DFT results

TaN in P-6m2, no. 187, chlorine hopping between interstitial positions, Cl substitutional on a N site by kick-out in the ground state, highest saddle of [001] migration, Cl coordinated by 3 N + 6 Ta / r2SCAN meta-GGA (remark: rough, from a coarse k-mesh) / V_rel 19.1 Å³
BN in F-43m, interstitial K, in the lowest form on its migration path / r2SCAN meta-GGA (remark: a rival form or path lies close; not checked against measurements) / relaxation volume (charge state +1, electron reservoir at the VBM) 19.5 Å³ / defect relaxation volume in charge state +1 at EF = E_CBM 20.0 Å³
cubic GaAs, tin dopant on a gallium site complexed with a beryllium dopant on a gallium site (Sn_{Ga}–Be_{Ga}), lowest-energy configuration for each charge state / r2SCAN meta-GGA / relaxation volume in charge state 0 -1.3 Å³ / lowest (most negative or least positive) strain derivative of the formation energy among defect orientations, (001) biaxial tension, q = 0 6 meV/% / (dE_f/dε_∥)_max over orientations, (001) biaxial strain, tension positive, q = 0 8 meV/% / ∂E_form/∂ε for [110] uniaxial loading with free lateral relaxation, tensile strain positive, charge 0 3 meV/%
monoclinic HfO2 in P21/c, Nb on Hf's site next to Y on Hf's site, in its lowest form at each charge / r2SCAN meta-GGA (remark: not checked against measurements) / relaxation volume in charge state 0 3.6 Å³ / slope of the defect formation energy versus biaxial strain in the (001) plane (tensile positive) for charge state 0 -60 meV/% / ∂E_form/∂ε for [100] uniaxial loading with free lateral relaxation, tensile strain positive, charge 0 -19 meV/%